gas-phase ion-pair formation e⁻ + Zn(NMe2)2 → Zn(NMe2)⁺ + NMe2⁻ + e⁻ / PBE0-D3(BJ)//ωB97X-D3(BJ) (remark: not checked against measurements) / reaction threshold energy from thermochemistry at 0 K: 9.56 eV
reduced-density amorphous SiO2, reaction Si-O + H2O → Si-OH + H-O of one molecule with one Si-O bond, saddle-point geometry for one typical bond, originally r(Si–O) = 1.61 Å, θ(Si–O–Si) = 146°, CN(attacked Si) = 4 O, CN(leaving O) = 2 Si / r2SCAN+rVV10 (remark: the glass is a bond-switching model) / Bader atomic charge Q of the attacked silicon centre: 3.27 e / q_Bader(leaving O): -1.56 e / Bader charge q of the O from the incoming molecule: -1.38 e / net Bader charge on the transferring H: 0.68 e
SiCl3N(C(CH3)(NCH3))(CH3) adsorbed on Si-terminated MnP-type RhSi(011) (axes b < a < c) / RPBE//rev-vdW-DF2 (remark: the same calculation in rev-vdW-DF2 missed its lab check; a lower, chelated state may have been missed) / energy of adsorption (negative = exothermic): 0.26 eV / E_form relative to CH4, NH3, SiH4, HCl and H2 gases: 3.20 eV
TaNI2* decomposition to TaI2* + N* on the N termination of ε-TaN(10-11) / optB88-vdW//rev-vdW-DF2 (remark: this method puts whole depositions too far uphill) / reaction energy at infinite separation of the adsorbed species: 1.06 eV
a-InGaZnO4, O atom (bonded to 1 In and 2 Zn; 3.45 Å from the defect) at an O vacancy (charge +2; the missing O was bonded to 1 In and 3 Zn; nearest metals Zn at 2.0 Å, Zn at 2.1 Å, In at 2.3 Å, Zn at 2.6 Å and In at 3.2 Å) / r2SCAN (remark: such values missed their lab check; a learned potential made the glass) / C_Q (e²qQ/h) of ¹⁷O: -0.90 MHz / asymmetry parameter η of the electric field gradient tensor: 0.41
gaseous SeOF2⁺, doublet, cation of: difluorooxoselenium / ωB97X-D3(BJ) / Se-O internuclear distance: 1.705 Å / distance from central Se to ligand F: 1.661 Å / F-Se-F bond angle: 96 ° / F-Se-O bond angle: 100 °
H-passivated Si(100)-2×1 surface made up of H–Si–Si–H dimers, band of the N-C stretch of CH3 bonded to N (mixed with the C-C stretch of CH3 bonded to C; 2 modes per cell) at the reacting site after the step Si-H* + Hf(NEtMe)4 → Si-Hf(NEtMe)3* + HNEtMe, lateral cell size 1.2 nm² / rev-vdW-DF2 (remark: the product may have lower forms) / bond length averaged over the stretching bonds: 1.460 Å
bare monoclinic HfO2(-111), ordered monolayer of the thiol C12H23F3S (R-SH → RS* + H*, R = 12,12,12-trifluorododecyl, H* on a surface anion), 4.58 molecules per nm², 2 per cell / BEEF-vdW on rev-vdW-DF2 geometries (remark: this kind of calculation missed its lab check; such changes were mostly too negative; protons moved, so the layer isn't quite the equation's product) / vacuum level shift ΔE_vac on coating, excluding band bending: 1.78 eV